With HISS, we obtain for an O vacancy with added H and F near the interface of amorphous HfO2 on amorphous In2O3 (depth in a-In2O3 = 0.6 Å, relative to interface 1) (remark: one site in one model; one charge is only metastable; the glass itself may hold the carrier; its depth differs with its charge; the same calculation in HSE06 missed its lab check) a (+2/0) charge transition level above the VBM of amorphous In2O3 of 3.55 eV.